- precursor complex for gas-phase protolysis, Sc(N(CH3)2)3 + N2H4 → Sc(N(CH3)2)2(NH2NH) + HN(CH3)2, in the singlet electronic state: ωB97X-D3(BJ) entropy at 298 K and 1 bar relative to the separated reactants -154.6 J/(mol K), total Hirshfeld charge on the first reactant's atoms -0.24 e
- 4H-SiC, gallium incorporated on the silicon sublattice next to vanadium incorporated on the silicon sublattice, hk configuration on Si sites, total magnetic moment 0 μ_B for q = 0 and 1 μ_B for q = -1: HISS mass-weighted displacement ΔQ between the charge states (0/-1) 0.65 amu^½ Å, largest displacement of an atom between the charge states (0/-1) 0.07 Å